Calculated properties

Q: What does GGA-PBEsol give for Zr$_7$Mn$_2$ (space group C2/m)?
A: The ΔH$_f$ is -0.03 eV atom⁻¹.

Task: estimate the GGA-PBEsol result for TiTa$_3$Co$_7$Cu (space group P3m1).
Answer: volume 12.2 Å^3/atom

Task: estimate the HSE result for Rb$_2$SnCl$_4$ (space group C2/m) (remark: doubtful: it relaxed to a cell whose proportions differ from the given one's by over 8%).
Answer: volume 33.6 Å^3/atom

Task: estimate the PET-OMat-S (machine-learned potential) result for MoRu$_4$Co$_3$ (space group Cmm2) (pressure: 1.5 GPa).
Answer: volume 12.7 Å^3/atom